First-principles data

crystal  space group  system  method  remark  result
InGaZnO4  P2/m  interstitial F next to interstitial F, ordered cations, ground-state configuration in each charge state  HSE06 hybrid DFT  not checked against measurements  lowest principal value of the elastic dipole (positive if it expands the crystal) (charge 0) 14.8 eV; middle principal value of the elastic dipole (positive if it expands the crystal) (charge 0) 20.7 eV; highest principal value of the elastic dipole (positive if it expands the crystal) (charge 0) 28.9 eV
body-centered cubic W  -  monovacancy next to a Co substitutional, in the lowest-lying minimum on its diffusion path  RPBE  the same calculation in PBEsol missed its lab check  lowest principal value of the elastic dipole (positive if it expands the crystal) -16.6 eV; middle principal value of the elastic dipole (positive if it expands the crystal) -16.6 eV; highest principal value of the elastic dipole (positive if it expands the crystal) -16.3 eV
Si-I  -  interstitial O, in the lowest-lying minimum on its diffusion path  DD-r2SCAN  the same calculation in r2SCAN missed its lab check  lowest principal value of the elastic dipole (positive if it expands the crystal) (charge 0) 2.4 eV; middle principal value of the elastic dipole (positive if it expands the crystal) (charge 0) 2.4 eV; highest principal value of the elastic dipole (positive if it expands the crystal) (charge 0) 18.0 eV
wurtzite AlN  P6_3mc  Mn substituting for Al, ground-state structure at each charge state q  HSE06 hybrid DFT  not checked against measurements  lowest principal value of the elastic dipole (positive if it expands the crystal) (charge -1, Fermi level at the valence band top) 2.3 eV; middle principal value of the elastic dipole (positive if it expands the crystal) (charge -1, Fermi level at the valence band top) 12.0 eV; highest principal value of the elastic dipole (positive if it expands the crystal) (charge -1, Fermi level at the valence band top) 12.0 eV
m-HfO2  -  interstitial Cu next to Si substituting for Hf, ground-state structure at each charge state q  HSE06 hybrid DFT  not checked against measurements  lowest principal value of the elastic dipole (positive if it expands the crystal) (charge +1, Fermi level at the valence band top) -13.8 eV; middle principal value of the elastic dipole (positive if it expands the crystal) (charge +1, Fermi level at the valence band top) -0.6 eV; highest principal value of the elastic dipole (positive if it expands the crystal) (charge +1, Fermi level at the valence band top) 10.5 eV
wurtzite GaN  -  interstitial Ni, ground-state structure at each charge state q  DD-r2SCAN  not checked against measurements  lowest principal value of the elastic dipole (positive if it expands the crystal) (charge 0) 14.8 eV; middle principal value of the elastic dipole (positive if it expands the crystal) (charge 0) 15.4 eV; highest principal value of the elastic dipole (positive if it expands the crystal) (charge 0) 19.5 eV
hexagonal La2O3  -  Zn substituting for La, ground-state structure at each charge state q  HSE06 hybrid DFT  not checked against measurements  lowest principal value of the elastic dipole (positive if it expands the crystal) (charge -1, Fermi level at the valence band top) -4.1 eV; middle principal value of the elastic dipole (positive if it expands the crystal) (charge -1, Fermi level at the valence band top) -4.1 eV; highest principal value of the elastic dipole (positive if it expands the crystal) (charge -1, Fermi level at the valence band top) 1.4 eV
quartz (SiO2)  P3_221  Ir substituting for Si, ground-state structure at each charge state q  DD-r2SCAN  the supercell may bias an open shell's anisotropy; not checked against measurements  lowest principal value of the elastic dipole (positive if it expands the crystal) (charge -1, Fermi level at the valence band top) -5.4 eV; middle principal value of the elastic dipole (positive if it expands the crystal) (charge -1, Fermi level at the valence band top) 5.6 eV; highest principal value of the elastic dipole (positive if it expands the crystal) (charge -1, Fermi level at the valence band top) 9.8 eV
beta-Ga2O3  -  O vacancy next to F substituting for O, ground-state structure at each charge state q  HSE06 hybrid DFT  the pair may not be bound; not checked against measurements  lowest principal value of the elastic dipole (positive if it expands the crystal) (charge +3, Fermi level at the valence band top) 1.1 eV; middle principal value of the elastic dipole (positive if it expands the crystal) (charge +3, Fermi level at the valence band top) 6.3 eV; highest principal value of the elastic dipole (positive if it expands the crystal) (charge +3, Fermi level at the valence band top) 11.8 eV
HfSiO4  I4_1/amd  Ge substituting for Hf, ground-state structure at each charge state q  HSE06 hybrid DFT  not checked against measurements  lowest principal value of the elastic dipole (positive if it expands the crystal) (charge -2, Fermi level at the valence band top) 16.1 eV; middle principal value of the elastic dipole (positive if it expands the crystal) (charge -2, Fermi level at the valence band top) 16.1 eV; highest principal value of the elastic dipole (positive if it expands the crystal) (charge -2, Fermi level at the valence band top) 19.6 eV
β-Si3N4  -  Si vacancy next to Ge substituting for Si, ground-state structure at each charge state q  DD-r2SCAN  not checked against measurements  lowest principal value of the elastic dipole (positive if it expands the crystal) (charge -2, Fermi level at the valence band top) -5.9 eV; middle principal value of the elastic dipole (positive if it expands the crystal) (charge -2, Fermi level at the valence band top) 7.0 eV; highest principal value of the elastic dipole (positive if it expands the crystal) (charge -2, Fermi level at the valence band top) 11.1 eV
monoclinic ZrO2  -  Li substituting for Zr, ground-state structure at each charge state q  DD-r2SCAN  a doubtful state; the supercell may bias an open shell's anisotropy; not checked against measurements  lowest principal value of the elastic dipole (positive if it expands the crystal) (charge 0) -3.1 eV; middle principal value of the elastic dipole (positive if it expands the crystal) (charge 0) 3.2 eV; highest principal value of the elastic dipole (positive if it expands the crystal) (charge 0) 8.6 eV
c-In2O3  -  N substituting for O, ground-state structure at each charge state q  HSE06 hybrid DFT  the supercell may bias an open shell's anisotropy; not checked against measurements  lowest principal value of the elastic dipole (positive if it expands the crystal) (charge +2, Fermi level at the valence band top) 2.8 eV; middle principal value of the elastic dipole (positive if it expands the crystal) (charge +2, Fermi level at the valence band top) 8.7 eV; highest principal value of the elastic dipole (positive if it expands the crystal) (charge +2, Fermi level at the valence band top) 10.8 eV
rutile GeO2  P4_2/mnm  Y substituting for Ge, ground-state structure at each charge state q  HSEsol  the supercell may bias an open shell's anisotropy; not checked against measurements  lowest principal value of the elastic dipole (positive if it expands the crystal) (charge 0) 19.9 eV; middle principal value of the elastic dipole (positive if it expands the crystal) (charge 0) 28.4 eV; highest principal value of the elastic dipole (positive if it expands the crystal) (charge 0) 35.4 eV
C54 TiSi2  Fddd  Ti vacancy next to Zn substituting for Ti, in the lowest-lying minimum on its diffusion path  DFT (PBEsol)  not checked against measurements  lowest principal value of the elastic dipole (positive if it expands the crystal) -7.1 eV; middle principal value of the elastic dipole (positive if it expands the crystal) -0.7 eV; highest principal value of the elastic dipole (positive if it expands the crystal) 2.4 eV
4H-SiC  -  C vacancy next to F substituting for C, ground-state structure at each charge state q  r2SCAN meta-GGA  not checked against measurements  lowest principal value of the elastic dipole (positive if it expands the crystal) (charge -1, Fermi level at the valence band top) -2.6 eV; middle principal value of the elastic dipole (positive if it expands the crystal) (charge -1, Fermi level at the valence band top) 5.8 eV; highest principal value of the elastic dipole (positive if it expands the crystal) (charge -1, Fermi level at the valence band top) 15.3 eV
HfZrO4  Pc  Co on Hf's site, an ordered alloy, in its lowest form at each charge  HSE06 hybrid DFT  the supercell may bias an open shell's anisotropy; not checked against measurements  lowest principal value of the elastic dipole (positive if it expands the crystal) (charge -3, Fermi level at the valence band top) 1.7 eV; middle principal value of the elastic dipole (positive if it expands the crystal) (charge -3, Fermi level at the valence band top) 10.8 eV; highest principal value of the elastic dipole (positive if it expands the crystal) (charge -3, Fermi level at the valence band top) 14.1 eV
zinc-blende SiGe  F-43m  interstitial N, an ordered alloy, in the lowest form on its migration path  r2SCAN meta-GGA  not checked against measurements  lowest principal value of the elastic dipole (positive if it expands the crystal) (charge -1, Fermi level at the valence band top) -0.2 eV; middle principal value of the elastic dipole (positive if it expands the crystal) (charge -1, Fermi level at the valence band top) 2.1 eV; highest principal value of the elastic dipole (positive if it expands the crystal) (charge -1, Fermi level at the valence band top) 9.3 eV
wurtzite ZnO  P63mc  Si on Zn's site next to a vacancy of Zn, in its lowest form at each charge  DD-r2SCAN  not checked against measurements  lowest principal value of the elastic dipole (positive if it expands the crystal) (charge 0) -4.3 eV; middle principal value of the elastic dipole (positive if it expands the crystal) (charge 0) -3.4 eV; highest principal value of the elastic dipole (positive if it expands the crystal) (charge 0) -0.9 eV
rutile SnO2  -  interstitial Co, in the lowest-lying minimum on its diffusion path  HSE06 hybrid DFT  the supercell may bias an open shell's anisotropy; not checked against measurements  lowest principal value of the elastic dipole (positive if it expands the crystal) (charge +2, Fermi level at the valence band top) 5.0 eV; middle principal value of the elastic dipole (positive if it expands the crystal) (charge +2, Fermi level at the valence band top) 9.7 eV; highest principal value of the elastic dipole (positive if it expands the crystal) (charge +2, Fermi level at the valence band top) 15.9 eV
α-Ti  P63/mmc  Cu on Ti's site  RPBE  the same calculation in PBEsol missed its lab check  lowest principal value of the elastic dipole (positive if it expands the crystal) -4.0 eV; middle principal value of the elastic dipole (positive if it expands the crystal) -4.0 eV; highest principal value of the elastic dipole (positive if it expands the crystal) -3.5 eV
B20 CoSi  P2_13  N substituting for Si  RPBE  not checked against measurements  lowest principal value of the elastic dipole (positive if it expands the crystal) 1.0 eV; middle principal value of the elastic dipole (positive if it expands the crystal) 1.0 eV; highest principal value of the elastic dipole (positive if it expands the crystal) 1.9 eV